Calculated properties

## Mo2S3Se (P21/m)
rev-vdW-DF2 results
a-axis lattice constant: 5.539 Å
b lattice parameter: 3.200 Å
unit-cell edge length c: 12.56 Å
volumetric mass density: 5.475 g/cm^3
average distance from each atom to its closest neighbor: 2.429 Å
β angle of the conventional unit cell: 90.45 deg

## SnGe2N4 (Imma), C substituting for N (next to 3 Ge and 1 Sn), 6.25% C
PBEsol results
a-axis lattice constant: 6.013 Å
b lattice parameter: 6.076 Å
unit-cell edge length c: 8.536 Å
doped-site bond distance d_avg, averaged over the 4 nearest neighbours: 2.069 Å
volume change per atom: 0.866 %

## monoclinic InAl5N6 (Cm), Ga substitutional on Al (site 4 of 5), 1 of 10 replaced
PBEsol results
a-axis lattice constant: 16.61 Å
b lattice parameter: 3.174 Å
unit-cell edge length c: 5.138 Å
doped-site bond distance d_avg, averaged over the 4 nearest neighbours: 1.978 Å
volume change per atom: 0.660 %

## rhombohedral MgCd2Zn2O5 (R3m), Ga substitutional on Cd (site 1 of 2), 1 of 6 replaced
PBE results
a-axis lattice constant: 3.383 Å
unit-cell edge length c: 41.97 Å
doped-site bond distance d_avg, averaged over the 4 nearest neighbours: 1.896 Å
volume change per atom: -1.585 %

## monoclinic ordered Ge0.25Si0.75O2 (C2)
PBEsol results
a-axis lattice constant: 7.114 Å
b lattice parameter: 7.108 Å
unit-cell edge length c: 7.008 Å

## trigonal PtTe2 (P-3m1), Bi substitutional on Te, 1 of 18 replaced
r²SCAN+D3(BJ) results
a-axis lattice constant: 4.046 Å
unit-cell edge length c: 5.284 Å
doped-site bond distance d_avg, averaged over the 3 nearest neighbours: 2.784 Å
volume change per atom: 0.291 %

## rhombohedral C (R-3m)
rVV10 results
a-axis lattice constant: 2.470 Å
average distance from each atom to its closest neighbor: 1.426 Å

## C54-TiSi2, vanadium substitutional on Ti, doped with 12.5% vanadium
r²SCAN results
a-axis lattice constant: 4.754 Å
b lattice parameter: 8.191 Å
unit-cell edge length c: 8.495 Å
doped-site bond distance d_avg, averaged over the 10 nearest neighbours: 2.627 Å
volume change per atom: -1.495 %

## trigonal Cd2Zn2S3Se (P3m1), P substitutional on S (next to 3 Cd and 1 Zn), doped with 8.33% phosphorus
PBEsol results
a-axis lattice constant: 3.980 Å
unit-cell edge length c: 13.27 Å
doped-site bond distance d_avg, averaged over the 4 nearest neighbours: 2.423 Å
volume change per atom: -0.068 %

## trigonal MoSeS (P-3m1), Te substitutional on Se (site 2 of 2), 1 of 12 replaced
r²SCAN+D3(BJ) results
a-axis lattice constant: 3.241 Å
unit-cell edge length c: 25.50 Å
doped-site bond distance d_avg, averaged over the 3 nearest neighbours: 2.687 Å
volume change per atom: 1.096 %

## 1T-HfS2 (P-3m1), at a (0001) biaxial strain of -3%
PBE+D3(BJ) results
a-axis lattice constant: 3.497 Å
unit-cell edge length c: 5.821 Å
experiment: unstrained HfS2 (octahedral coordination, P-3m1): a = 3.635, c = 5.837 Å

## monoclinic Zn2SO (Cm)
PBEsol results
a-axis lattice constant: 6.105 Å
b lattice parameter: 10.43 Å
unit-cell edge length c: 5.704 Å
volumetric mass density: 4.904 g/cm^3
average distance from each atom to its closest neighbor: 2.063 Å
β angle of the conventional unit cell: 90.00 deg

## tetragonal In2GaAlN4 (I-4)
PBEsol results
a-axis lattice constant: 4.733 Å
unit-cell edge length c: 9.276 Å

## orthorhombic In2AlN3 (Cmc21)
PBE results
a-axis lattice constant: 10.28 Å
b lattice parameter: 5.918 Å
unit-cell edge length c: 5.496 Å
volumetric mass density: 5.933 g/cm^3
average distance from each atom to its closest neighbor: 1.998 Å
min. internuclear distance: 1.907 Å

## monoclinic InGaAl2O6 (Cm), Zn substitutional on Al (site 2 of 2), 1 of 6 replaced
PBEsol results
a-axis lattice constant: 12.52 Å
b lattice parameter: 3.104 Å
unit-cell edge length c: 5.836 Å
doped-site bond distance d_avg, averaged over the 4 nearest neighbours: 1.919 Å
volume change per atom: 1.336 %

## CuPt-ordered In0.5Ga0.5As
PBEsol results
a-axis lattice constant: 4.160 Å
unit-cell edge length c: 20.44 Å
volumetric mass density: 5.438 g/cm^3
average distance from each atom to its closest neighbor: 2.506 Å
min. internuclear distance: 2.459 Å